Computed values

- monoclinic CaTiOsO₆ (space group C2, No. 5): r²SCAN shifted to the HSE06 gap refractive index at long wavelengths 2.56, electronic permittivity 6.54, refractive index at 589 nm 2.26, birefringence at long wavelengths 0.550, birefringence at 589 nm 0.703, onset of direct absorption at 1 per μm 1.51 eV
- tetragonal ordered Ta₀.₅Nb₀.₅Mo₃ (space group P4/mmm, No. 123): r2SCAN meta-GGA (remark: metallic, and in good metals electrons carry most of the heat) bulk over shear modulus 2.32, longitudinal sound speed 6.05 km/s, transverse sound speed 3.17 km/s, mean sound speed 3.54 km/s, Debye temperature 418 K, minimum lattice thermal conductivity 1.1 W/(m K)
- monoclinic MgFe₂Br₈ (space group C2/m, No. 12): r²SCAN+U+rVV10 nearest neighbours (Fe–Br) 2.29 Å, nearest neighbours (Mg–Br) 2.66 Å
- hexagonal InNbTe₂ (space group P-6m2, No. 187): r²SCAN+rVV10 band centre from the Fermi level (filled shells, Te 5s) -11.38 eV, electrons per atom (filled shells, Te 5p) 4.1, band centre from the Fermi level (filled shells, Te 5p) -3.05 eV
- Er2P3N7 (space group P-421m): r2SCAN meta-GGA electron density of states mass 0.70 m_e, effective density of conduction states at 300 K 1.5e+19 per cm³, distance to the next conduction band 0.95 eV, hole mass 1.6 m_e, hole density of states mass 3.0 m_e, effective density of valence states at 300 K 1.3e+20 per cm³
- hexagonal DyPdTl (space group P-62m, No. 189): r2SCAN meta-GGA permittivity at 633 nm (ε1) 4.0, permittivity at 633 nm (ε2) 18
- monoclinic CaY₂Pd₄Ga₂ (space group C2/m, No. 12): r2SCAN meta-GGA colour CIELAB (L*) 78, colour CIELAB (a*) 3, colour CIELAB (b*) 11, colour CIELAB (C*) 11
- Ba4BiAsO (space group Cmcm): r²SCAN+rVV10 shear modulus 20.9 GPa, Young's modulus 53.2 GPa, Poisson ratio 0.27, density 5.78 g/cm³, hydrostatic bulk modulus 38.6 GPa, universal anisotropy index 0.40
- LaFeAsO (space group P4/nmm): r2SCAN meta-GGA electrons per atom (filled shells, La 5d) 1.4, band centre from the valence band top (filled shells, La 5d) -4.19 eV, electrons per atom (filled shells, La 4f) 0.2, band centre from the valence band top (filled shells, La 4f) -3.31 eV, electrons per atom (filled shells, Fe 3d) 6.7, band centre from the valence band top (filled shells, Fe 3d) -2.89 eV
- CaRh2Sn2 (space group I4/mmm): r2SCAN meta-GGA interband ε2 (3 eV) 12, interband ε2 (5 eV) 5.8
- cubic Ba₂InSnO₆ (space group Fm-3m, No. 225), Mössbauer signal from 119Sn nuclei: r2SCAN meta-GGA isomer shift against CaSnO3 or SnO2 (Sn) 0.07 mm/s, quadrupole splitting (Sn) 0.00 mm/s
- tetragonal Ba₂Cu₂AmNbO₈ (space group P4/mmm, No. 123): r2SCAN meta-GGA energy of formation -2.52 eV per atom
- orthorhombic Cr₅Fe (space group Cmmm, No. 65): r2SCAN meta-GGA states at the Fermi level per eV per atom of its element (Cr 3d) 0.076, states at the Fermi level per eV per atom of its element (Fe 3d) 0.41
- FrAuUTe3 (space group Cmcm): r²SCAN+rVV10 mean Bader charge (Fr) 0.78 e, mean Bader charge (Au) -0.40 e, mean Bader charge (U) 1.78 e, mean Bader charge (Te) -0.72 e
- tetragonal LaGa₅ (space group I4/mmm, No. 139): r2SCAN meta-GGA density 6.62 g/cm³
- monoclinic NaCaBiO₃ (space group C2/c, No. 15): r2SCAN meta-GGA nearest neighbours (Ca–O) 2.36 Å, nearest neighbours (Bi–O) 2.38 Å, nearest neighbours (Na–O) 2.44 Å